With DFT-PBEsol, we obtain for Co3SSeSi2 in No. 160 a density of states within about 0.2 eV of the Fermi level of 0.637 states/eV per atom, a spin polarisation near the Fermi level of 6.10 % and a largest spin moment on one atom of 0.104 μB.
Calculations on a two-dimensional crystal of PdS6Ta2 with DFT (LDA) yield a density of states within about 0.2 eV of the Fermi level of 0.151 states/eV per atom.
Calculations on Ag2Au3In2Sn3 in No. 6 (at 1.5 GPa) with DFT-PBEsol yield a density of states within about 0.2 eV of the Fermi level of 0.371 states/eV per atom.
Calculations on PtPd2Ni3Si3 in Pm (-1% biaxial strain in the (001) plane) with DFT-PBE yield a density of states within about 0.2 eV of the Fermi level of 0.230 states/eV per atom, an energy relative to the unstrained cell of 1.722 meV/atom and a mean in-plane stress, positive in tension of -1.948 GPa.
Calculations on Al2Ni5Pt in No. 166 (at 2 GPa) with DFT-PBEsol yield a density of states within about 0.2 eV of the Fermi level of 0.746 states/eV per atom.
Calculations on Hg2O in Pn-3m with DFT (r2SCAN) (remark: doubtful) yield a density of states within about 0.2 eV of the Fermi level of 0.262 states/eV per atom.
Calculations on ilmenite CoMnO3 with RPBE (remark: not the ground state) yield a density of states within about 0.2 eV of the Fermi level of 0.618 states/eV per atom, a spin polarisation near the Fermi level of -59.24 % and a largest spin moment on one atom of 2.748 μB.
With LAK, we obtain for AgBSi in P63/mmc a density of states within about 0.2 eV of the Fermi level of 0.135 states/eV per atom.
With DFT (r2SCAN), we obtain for IrPtSi2 in No. 31 (-2% biaxial strain in the (001) plane) a density of states within about 0.2 eV of the Fermi level of 0.119 states/eV per atom.
Calculations on cubic FeLaO3 in No. 221 (at 2.5 GPa) with DFT-PBE yield a density of states within about 0.2 eV of the Fermi level of 0.480 states/eV per atom and a spin polarisation near the Fermi level of -56.53 %.
With DFT-PBEsol, we obtain for CdP4STi4 in No. 139 (at 16 GPa) a density of states within about 0.2 eV of the Fermi level of 0.572 states/eV per atom.
With optB88-vdW, we obtain for alpha-Ti in No. 194 (at 2 GPa) a density of states within about 0.2 eV of the Fermi level of 1.052 states/eV per atom, a mean Fermi velocity of 2.791 10⁵ m/s and an enthalpy relative to the P6/mmm structure of 11.60 meV/atom.
Calculations on C2Mn3Pr in No. 191 (on the lattice of PrRu3C2) with DFT-PBE (remark: doubtful) yield a density of states within about 0.2 eV of the Fermi level of 1.835 states/eV per atom.
Calculations on AlCoN2Ti4 in No. 187 (+3% uniaxial strain along [0001]) with DFT-PBEsol yield a density of states within about 0.2 eV of the Fermi level of 0.750 states/eV per atom, an energy relative to the unstrained cell of 9.233 meV/atom and a uniaxial stress, positive in tension of 8.158 GPa.
Calculations on HgPbSSe in No. 123 with DFT (r2SCAN) yield a density of states within about 0.2 eV of the Fermi level of 0.243 states/eV per atom and a mean Fermi velocity of 6.373 10⁵ m/s.
Calculations on Ag3Ni2In in P-6m2 (+2% biaxial strain in the (0001) plane, other dimensions held) with DFT-PBEsol yield a density of states within about 0.2 eV of the Fermi level of 0.625 states/eV per atom and a mean in-plane stress, positive in tension of 4.742 GPa.
Calculations on C3TaTiW in No. 44 with DFT-PBE yield a density of states within about 0.2 eV of the Fermi level of 0.355 states/eV per atom, a Drude plasma energy (mean over directions) of 6.460 eV and a resistivity times mean free path, ρλ (mean over directions) of 8.274 10⁻¹⁶ Ω m².
With LAK, we obtain for CN3Nb2Ta2 in No. 8 a density of states within about 0.2 eV of the Fermi level of 0.292 states/eV per atom.
Calculations on MgZrBi2 in R-3m with DFT-PBE yield a density of states within about 0.2 eV of the Fermi level of 0.433 states/eV per atom and a mean Fermi velocity of 4.891 10⁵ m/s.
With DFT (r2SCAN), we obtain for O2RuS2Sr2 in No. 44 (+2% biaxial strain in the (001) plane) (remark: doubtful: the average over energy may be far from the value at the Fermi level itself, and can even change the other way) a density of states within about 0.2 eV of the Fermi level of 0.532 states/eV per atom.
Calculations on CaNi2 in No. 227 (on the lattice of CaPd2) with DFT-PBE yield a density of states within about 0.2 eV of the Fermi level of 1.059 states/eV per atom, a spin polarisation near the Fermi level of -25.76 %, a shear modulus (Hill average) of 21.43 GPa, a Young's modulus (Hill average) of 51.64 GPa, an elastic constant C11 of 53.89 GPa and an elastic constant C12 of 16.82 GPa.
Calculations on Fe4PtNi3 in C2/m (+2% biaxial strain in the (001) plane, other dimensions held) with DFT-PBEsol yield a density of states within about 0.2 eV of the Fermi level of 0.635 states/eV per atom, a spin polarisation near the Fermi level of -47.81 %, a largest spin moment on one atom of 2.677 μB, an energy relative to the unstrained cell of 14.42 meV/atom and a mean in-plane stress, positive in tension of 9.681 GPa.
Calculations on GaV3 in No. 194 with DFT (LDA) yield a density of states within about 0.2 eV of the Fermi level of 1.806 states/eV per atom and a largest spin moment on one atom of 0.000 μB.
Calculations on CoNiPd in No. 156 (-1% biaxial strain in the (11-20) plane) with DFT-PBE yield a density of states within about 0.2 eV of the Fermi level of 1.261 states/eV per atom, a mean Fermi velocity of 2.916 10⁵ m/s, a spin polarisation near the Fermi level of -73.22 %, a largest spin moment on one atom of 1.856 μB, an energy relative to the unstrained cell of 2.823 meV/atom and a mean in-plane stress, positive in tension of -3.469 GPa.
Calculations on C15 Mo2Zr with DFT-PBEsol yield a density of states within about 0.2 eV of the Fermi level of 0.558 states/eV per atom.
With DFT-PBE, we obtain for AgSn2 in No. 191 a density of states within about 0.2 eV of the Fermi level of 0.448 states/eV per atom and a mean Fermi velocity of 9.182 10⁵ m/s.
With rVV10, we obtain for Fe2MnPd in No. 156 (+2% biaxial strain in the (0001) plane, other dimensions held) (remark: not the ground state; doubtful) a density of states within about 0.2 eV of the Fermi level of 1.320 states/eV per atom, a mean Fermi velocity of 2.341 10⁵ m/s, a spin polarisation near the Fermi level of -27.36 %, a largest spin moment on one atom of 2.589 μB, an energy relative to the unstrained cell of -3.908 meV/atom and a mean in-plane stress, positive in tension of 3.424 GPa.
With PBE+rVV10L, we obtain for NbAg in Pmma a density of states within about 0.2 eV of the Fermi level of 0.630 states/eV per atom and a mean Fermi velocity of 4.497 10⁵ m/s.
Calculations on Cu5Ni in No. 187 with DFT-PBEsol yield a density of states within about 0.2 eV of the Fermi level of 0.452 states/eV per atom, a Drude plasma energy (mean over directions) of 6.847 eV, a Drude plasma energy (in the basal plane) of 7.296 eV, a Drude plasma energy (along c) of 5.847 eV, a resistivity times mean free path, ρλ (mean over directions) of 7.292 10⁻¹⁶ Ω m² and a resistivity times mean free path, ρλ (in the basal plane) of 6.210 10⁻¹⁶ Ω m².
With DFT-PBE, we obtain for IrLaPb3 in No. 107 a density of states within about 0.2 eV of the Fermi level of 0.397 states/eV per atom, a Drude plasma energy (mean over directions) of 2.630 eV, a Drude plasma energy (in the basal plane) of 2.598 eV, a Drude plasma energy (along c) of 2.693 eV, a resistivity times mean free path, ρλ (mean over directions) of 32.71 10⁻¹⁶ Ω m² and a resistivity times mean free path, ρλ (in the basal plane) of 34.12 10⁻¹⁶ Ω m².
With DFT (LDA), we obtain for AlInSb2 in No. 38 a density of states within about 0.2 eV of the Fermi level of 0.462 states/eV per atom.
Calculations on Co3Fe3PtW in No. 115 with DFT (r2SCAN) yield a density of states within about 0.2 eV of the Fermi level of 0.630 states/eV per atom, a spin polarisation near the Fermi level of -50.63 % and a largest spin moment on one atom of 2.886 μB.